Calculated properties

Cs<sub>2</sub>ClBr (P4mm) by DFT (LDA) (remark: doubtful: the result may have an error that comes from the set-up or the analysis) => electron band mass 0.49 m_e
LaLuAl<sub>2</sub>O<sub>6</sub> (P4/mmm), under 3 GPa by DFT-PBEsol => electron band mass 0.49 m_e